r2SCAN meta-GGA gives ordered PtSn0.5Si0.5 (100) (Pmn2_1, no. 31) (slab thickness = 7.2 Å) (remark: doubtful: it includes the strain energy of another functional's geometry) a surface energy of 1.3 J m⁻².
DFT (PBEsol) gives ordered Hf0.5Zr0.5O2 (100) (P2_1, no. 4) (slab thickness = 5.0 Å) a surface energy of 1.6 J m⁻².
DFT (PBEsol) gives ordered In0.25Al0.75As (010) (Cm, no. 8) (slab thickness = 8.2 Å) a surface energy of 0.6 J m⁻².
CHGNet 0.3.0+D3(BJ) (machine-learned potential) gives TiPtSi (010) (Pnma, no. 62) (slab thickness = 5.7 Å) a surface energy of 1.6 J m⁻².
PET-OMat-S (machine-learned potential) gives W2Mo (100) (C2/m, no. 12) (slab thickness = 19.1 Å) a surface energy of 3.5 J m⁻².
DFT (PBE) predicts that rock-salt TiN (001) (slab thickness = 12.6 Å) (remark: doubtful: it includes the strain energy of another functional's geometry) has a surface energy of 1.2 J m⁻².
PET-MAD-S 1.6+D3(BJ) (machine-learned potential) predicts that Zn3S2Se (010) (Imm2, no. 44) (slab thickness = 11.6 Å) has a surface energy of 0.7 J m⁻².
SevenNet-l3i5 (machine-learned potential) predicts that the (110) surface of FeCo2Ni (P4/mmm) (6.9 Å film) has a surface energy of 2.5 J m⁻².
PET-OMAD-S+D3(BJ) (machine-learned potential) gives ordered Cd0.5Zn0.5Se (11-20) (R3m, no. 160) (slab thickness = 4.1 Å) a surface energy of 0.5 J m⁻².
PET-OMat-S (machine-learned potential) gives BeZn3S3Se (11-20) (P3m1, no. 156) (slab thickness = 3.7 Å) a surface energy of 0.2 J m⁻².
PET-OMat-S (machine-learned potential) predicts that L10 FePt (110) (P4/mmm, no. 123) (slab thickness = 9.5 Å) has a surface energy of 2.2 J m⁻².
PET-OMAD-S (machine-learned potential) predicts that the (11-20) surface of CuPt-ordered Ga2AsSb (R3m) (8.3 Å film) has a surface energy of 0.5 J m⁻².
PET-MAD-S 1.6 (machine-learned potential) predicts that β-InGaO3 (100) (slab thickness = 19.1 Å) has a surface energy of 0.6 J m⁻².
DFT (PBEsol) gives B1 NbC (001) (slab thickness = 8.9 Å) a surface energy of 1.7 J m⁻². In experiments on NbC (Fm-3m), the mean surface energy is 2.35 J/m².
DFT (PBEsol) gives the (11-20) surface of In3PSb2 (P3m1) (4.5 Å film) a surface energy of 0.4 J m⁻².
DFT (PBEsol) predicts that L11 PtCu (10-10) (R-3m, no. 166) (slab thickness = 6.2 Å) has a surface energy of 2.1 J m⁻².
RPBE predicts that cubic SnO2 (001) (Pa-3, no. 205) (slab thickness = 7.7 Å) (remark: doubtful: it includes the strain energy of another functional's geometry) has a surface energy of 1.2 J m⁻².
vdW-DF-cx predicts that the (11-20) surface of Mg3P2 (P-3m1) (12.4 Å film) (remark: doubtful: it includes the strain energy of another functional's geometry) has a surface energy of 1.1 J m⁻².
PET-OMat-S (machine-learned potential) predicts that Heusler MnNi2Sb (110) (Fm-3m, no. 225) (slab thickness = 4.2 Å) has a surface energy of 1.0 J m⁻².
SCAN gives the (001) surface of MnP-type PtGe (Pnma) (6.2 Å film) (remark: doubtful: it includes the strain energy of another functional's geometry) a surface energy of 1.2 J m⁻².
r²SCAN+D3(BJ)-ATM predicts that L10 PdPt (101) (P4/mmm, no. 123) (slab thickness = 13.5 Å) has a surface energy of 1.9 J m⁻².
SevenNet-l3i5 (machine-learned potential) gives Ag2Cd (001) (Immm, no. 71) (slab thickness = 13.5 Å) a surface energy of 0.8 J m⁻².
DFT (PBEsol) predicts that BaPtSi3 (100) (I4mm, no. 107) (slab thickness = 6.6 Å) has a surface energy of 1.0 J m⁻².
DFT (PBEsol) predicts that the (111) surface of Ti (Fm-3m) (4.7 Å film) (remark: doubtful: it includes the strain energy of another functional's geometry) has a surface energy of 1.9 J m⁻². When Ti (phase not stated) is measured, the mean surface energy is 1.7 J/m² (high temperature, printed temperature unit doubtful).
DFT (PBEsol) predicts that cubic BN (110) (slab thickness = 3.8 Å) has a surface energy of 3.5 J m⁻².
DFT (PBE) gives the (101) surface of LaMn2Si2 (I4/mmm) (7.5 Å film) a surface energy of 1.6 J m⁻².
PBE+D3(BJ) gives AuCu3Sn4 (10-10) (P-3m1, no. 164) (slab thickness = 7.2 Å) (remark: doubtful: it includes the strain energy of another functional's geometry) a surface energy of 1.3 J m⁻².
r²SCAN+SOC gives SrAlGe (11-20) (P-6m2, no. 187) (slab thickness = 8.6 Å) a surface energy of 0.9 J m⁻².
SevenNet-0 (machine-learned potential) predicts that InAl2AsSb2 (11-20) (P3m1, no. 156) (slab thickness = 4.4 Å) has a surface energy of 0.3 J m⁻².
DFT (PBE) predicts that ordered In0.75Al0.25N (11-20) (P3m1, no. 156) (slab thickness = 3.4 Å) (remark: doubtful: it includes the strain energy of another functional's geometry) has a surface energy of 1.1 J m⁻².
DFT (PBE) predicts that the (100) surface of theta-Al2O3 (C2/m) (11.6 Å film) has a surface energy of 0.6 J m⁻². Measurements on Al2O3 (phase not stated) find a mean surface energy of 0.905 J/m² (face).
WC gives ordered PbSe0.8Te0.2 (100) (C2/m, no. 12) (slab thickness = 12.6 Å) (remark: doubtful: it includes the strain energy of another functional's geometry) a surface energy of 0.5 J m⁻².